First-principles data

Crystal  System  Theory  Remark  Result
reaction Al(CH3CH(CH2)CH3)2(dmap)* → Al(CH3CH(CH2)CH3)(dmap)* + CH3CH(CH2)CH3* on Al-terminated θ-CuAl2(001)  dmap: 1-dimethylamino-2-propoxide  rev-vdW-DF2  this method puts whole depositions too far uphill  ΔEr (each adsorbed species calculated separately) -0.36 eV
Ir(111)-(2×2) with 0.25 ML of O in fcc sites  Cl atom (in CH3AlCl; bonded to Al) of reacted AlMe2Cl (split into CH3AlCl (on Ir and O) and CH3 (on O)), adsorbate coverage of 0.98 per nm²  PBEsol ΔSCF on r2SCAN+rVV10 geometries  not checked against measurements; other products may be lower  core-level Cl 2p3/2 binding-energy shift (relative to Cl bonded to Al in gaseous AlMe2Cl, after adding the adsorbate-free surface's work function) -1.17 eV
reaction LaBr2(NH2)(g) + e⁻ → LaBr2⁺(g) + NH2⁻(g) + e⁻  -  PBE0-D3(BJ)//ωB97X-D3(BJ)  not checked against measurements  thermochemical threshold at 0 K 9.53 eV
gas-phase dissociative ionization e⁻ + Zn(tBu) → Zn + tBu⁺ + 2 e⁻  -  PBE0-D3(BJ)//ωB97X-D3(BJ)  not checked against measurements  thermochemical threshold at 0 K 6.97 eV
ligand-exchange pathway from WOCl4 + Al(C2H5)3 to WO(C2H5)Cl3 + Al(C2H5)2Cl in the gas phase  -  transition-state theory with Eckart tunneling on PBE0-D3(BJ)//ωB97X-D3(BJ)  not checked against measurements; overstated, as the saddle lies below the reactants  log₁₀ of the rate coefficient in cm³ molecule⁻¹ s⁻¹ at 100 °C in the high-pressure limit -13.7; log₁₀ of the rate coefficient in cm³ molecule⁻¹ s⁻¹ at 200 °C in the high-pressure limit -14.2; log₁₀ of the rate coefficient in cm³ molecule⁻¹ s⁻¹ at 300 °C in the high-pressure limit -14.5; log₁₀ of the rate coefficient in cm³ molecule⁻¹ s⁻¹ at 400 °C in the high-pressure limit -14.7
amorphous SiO2 with 4.1 OH/nm²  reaction O-H* + Ru(acac)2(CO)2 → O-Ru(acac)(CO)2* + Hacac (Ru(acac)2(CO)2 = bis(acetylacetonato)dicarbonylruthenium) at a full inhibitor layer of (dimethylamino)trimethylsilane (bound by SiMe3(NMe2) + H* → SiC3H9* + C2H7N; 2.8 per nm²), less one molecule per cell,, 1.45 nm² surface unit cell, gas-phase pressure of 10 Pa  transition-state theory on ωB97M-V//r2SCAN+rVV10  not checked against measurements; from a constrained structure, not a true saddle; one patch of a glass that a learned potential made; the slab has a lower form; the top may be a constrained point on the way into the layer; with estimated vibrations  log10 of the reverse rate constant in s⁻¹ at 250 °C 5.3; log10 of the reactive uptake coefficient at 250 °C -13.8
oxygen vacancy (V_O) in amorphous indium gallium zinc oxide with In:Ga:Zn = 3:1:1  mean over O sites coordinated by 2 In and 2 Ga  r2SCAN  a learned potential made the glass; not checked against measurements  relative site energy versus the average O site (q = +2) -0.01 eV
aqueous Si-Ge scission with F⁻ as the etching species (SiH2(GeH3)-GeH3 cluster for SiGe)  with 3 extra explicit water molecules and 1 M etchant, via an associative route  PBE0-D3(BJ)/SMD//B3LYP-D4  this method missed its lab check; ωB97M-V's barriers for Ge and SiGe are far above those from measured etch rates  Gibbs free energy barrier at 25 °C (largest rise from the reactants or any preceding minimum) 87.0 kJ/mol; log10 k (Eyring, per bond, k in s⁻¹, 25 °C, 1 M etchant) -2.4
beta-Si3N4  Nb substitutional on Si (NbSi)  HSE06  this method missed its lab check on levels  spectral width of the emission at room temperature (e⁻ capture, initial q = +1) 0.67 eV
the gas-phase dissociative ionization e⁻ + In(SiMe3)Cl2 → In(SiMe3)Cl⁺ (rearranged) + Cl + 2 e⁻  -  PBE0-D3(BJ)//ωB97X-D3(BJ)  not checked against measurements  thermochemical threshold at 0 K 8.93 eV
gas-phase dissociative electron attachment e⁻ + MgMe(OH) → Mg(OH)⁻ + CH3  -  CCSD(T)//ωB97X-D3(BJ)  not checked against measurements  thermochemical threshold at 0 K 1.58 eV
reaction RuF2(OH)(g) + e⁻ → RuF(OH)(g) + F⁻(g)  -  B2GP-PLYP-D3(BJ)//ωB97X-D3(BJ)  not checked against measurements  thermochemical threshold at 0 K 0.11 eV
pristine Ru(0001)  inhibitor layer of trimethoxy(propyl)silane (bound by Si(nPr)(OMe)3 → SiC6H15O3* + ½ H2), supercell area of 1.57 nm²  RPBE//r2SCAN+rVV10  r2SCAN+rVV10 missed its lab check on layers' densities and losses  number of molecules per unit area at saturation (until sites run out or further molecules gain over 1.1 eV less than the first) 1.9 molecules per nm²
an isolated pair of neutral I and Ir atoms  lowest electronic state found, head-on collision, by centre-of-mass energy  scalar-relativistic r2SCAN  not checked against measurements  classical turning point at 300 eV 1.018 Å; classical turning point at 1000 eV 0.764 Å; classical turning point at 3000 eV 0.563 Å
wurtzite ZnO doped with 50% Mg on the cation sites  (0001) epitaxial film, +2% biaxial strain, alloy modeled by one Zn24Mg24O48 SQS  r2SCAN  not checked against measurements  thickness-mode electromechanical coupling coefficient kt² 28.2 %
In2O3 (amorphous)  O atom (neighbours In at 2.06 Å (which has 6 O), In at 2.07 Å (5 O), In at 2.23 Å (6 O)), quenched, defect-free, sample ID 4, 1 eV broadening applied, energy calibrant: measured ZnO peak  r2SCAN with half a core hole  not checked against measurements; a learned potential made the glass  X-ray absorption cross-section σ at O K-edge peak 1 of 2 1.21 Mb; O K-edge XAS intensity at the top of peak 2 of 2 (as a cross section) 0.88 Mb
AlClI* → AlI* + Cl* on Al/Co-terminated CoAl(110)  -  harmonic transition-state theory on r2SCAN+rVV10//rev-vdW-DF2  the same calculation in rev-vdW-DF2 missed its lab check on barriers; the barrier may be far too high, as the path may not begin at the reactant's lowest pose; the slab's lower magnetic state isn't used  common logarithm of the rate constant of the back reaction in s⁻¹ per site, at 300 °C and unit coverages 7.9
O vacancy near the interface of Hf0.5Zr0.5O2/SiO2 on Si(001)  0.9 Å into the amorphous Hf0.5Zr0.5O2 from interface 3, the second interface of SiO2 with Hf0.5Zr0.5O2, at a site bonded to 1 Si + 2 Zr, Fermi level at the VBM of Si, against O2 molecules  HISS  one site in one model; includes a wider rearrangement of the stack; not converged with the cell's size; a lower structure may be missing; not checked against measurements  ΔEf, charge state +2 4.65 eV
gaseous OsH  name: osmium monohydride  ωB97M-V//ωB97X-D3(BJ)  -  2S+1 (ground state) 4
H-covered Si(001)-(2×1) whose reaction site has one C atom directly underneath  reaction Si2H6(g) + H* → SiH3* + SiH4(g) (exchange with a surface group; the molecule's Si atom gives one of its own H atoms to the leaving group, and takes the surface's) at a surface Si atom, surface supercell of 2.36 nm²  r2SCAN+rVV10  not checked against measurements  activation energy from the adsorbed state 1.94 eV; saddle-point energy relative to the separated reactants 1.63 eV; ΔE‡_rev (adsorbed products) 1.95 eV; energetic span δE, max(Ej − Ei) with state j after state i, desorption included 1.94 eV
pristine W(110)  reaction HfCpCl3 → C5H4Cl3Hf* + H* (by C-H scission; HfCpCl3 = trichloro(cyclopentadienyl)hafnium) at a full inhibitor layer of bis(dimethylamino)dimethylsilane (bound by SiMe2(NMe2)2 → SiC4H12N* + C2H6N*; 1.3 per nm²), supercell area of 1.48 nm²  r2SCAN+rVV10  the inhibitors move aside, over an unknown barrier  transition-state C–H distance (reacting atoms) 1.38 Å; transition-state H–W distance (reacting atoms) 2.37 Å; transition-state C–W distance (reacting atoms) 2.36 Å
amorphous InGaZnO4 with 6.9 OH/nm²  reaction O-H* + HfCl4 → O-HfCl3* + HCl, 1.16 nm² surface unit cell, gas-phase pressure of 10 Pa  transition-state theory on ωB97M-V//r2SCAN+rVV10  r2SCAN+rVV10 missed its lab check on sticking probabilities; one patch of a glass that a learned potential made; the slab has a lower form  log10 of the reverse rate constant in s⁻¹ at 250 °C 10.3; log10 of the reactive uptake coefficient at 250 °C 0.0
isolated potassium adatom on an unsupported 2H-WSe2 monolayer  -  HSE06  such sites, shapes and spins missed their lab check  perpendicular height of the K atom above the sheet's outermost atomic plane for q = -1 2.53 Å; q_Bader(K), charge state -1 0.85 e
Al-doped 4H-SiC (P6₃mc, 3.0×10²¹ cm⁻³, 6.25% of Si sites substituted)  r2SCAN cell dimensions of the dopant-free crystal, periodic neutral dopants, h site 4-fold coordinated by C, local point group 3m, spin-orbit effects excluded  TASK on r2SCAN geometries  the same calculation in HSE06 missed its lab check; another form is close in energy, and other methods may prefer it  rigid-band c-axis hole optical mass of the dopant-free host at the same carrier concentration 1.02 m₀; rigid-band basal-plane (⊥ c) hole optical mass of the dopant-free host at the same carrier concentration 1.11 m₀